DFT results

formula & space group & case & functional & remark & result \\
\hline
Zr$_{15}$Lu$_{16}$SiO$_{56}$ & Cm & - & r²SCAN & - & D$_{calc}$ 6.19 g/cm^3; decomposition energy (negative if stable) 131 meV/atom; cohesive energy (E$_{coh}$) 7.28 eV atom⁻¹ \\
Ga$_2$Ti & I4$_1$/amd & (116) surface plane & RPBE & on (116), C next to Ga and Ti, O to Ti & dissociative adsorption barrier of gas-phase CO$_2$ (RPBE) 0.333 eV \\
Sr4Hf3SnO12 & P-1 & - & r²SCAN & - & D$_{calc}$ 7.33 g/cm^3; decomposition energy (negative if stable) 0 meV/atom; cohesive energy (E$_{coh}$) 6.55 eV atom⁻¹ \\
VScO$_3$ & Ibca & - & r²SCAN & - & calculated E$_g$ 0.4 eV \\
BiMg2O4 & Fd-3m & neutral Mg vacancy & r²SCAN & - & vacancy-induced change in total magnetic moment 0.62 μB \\
TlPt$_5$As & P4/mmm & - & GGA-PBEsol & - & shear modulus of elasticity 56 GPa; elastic modulus (E) 154 GPa \\
InSc$_3$S$_6$ & Fdd2 & - & r2SCAN+rVV10 & - & E$_b$ (hydrogenic donor) 39.9 meV; hydrogenic donor radius 8.5 Å; static dielectric constant for point-charge screening 19.7 \\
SnPdPr & Pnma & (201) surface plane & r²SCAN & - & E$_{vac}$ − E$_F$ 3.3 eV \\
verbeekite (palladium diselenide) & - & (110) surface plane & r²SCAN & - & γ$_{surf}$ 0.7 J m-2 \\
Al$_{27}$Cu$_9$As$_{17}$PSe$_{18}$ & Pmm2 & - & r2SCANh & - & volume per atom 22 Å³ per atom \\
InAgTeSe & I2$_1$2$_1$2$_1$ & - & G0W0@r2SCAN (with r2SCAN's spin-orbit coupling added) & - & smallest direct bandgap in single-shot GW (G₀W₀) with spin–orbit effects 0.81 eV; calculated ΔE$_g$ (direct minus fundamental, SOC-corrected G0W0) 0.00 eV \\
In$_2$SrBa$_2$O$_6$ & I4/mmm & (001) surface plane & r²SCAN & - & γ$_{surf}$ 0.7 J m-2 \\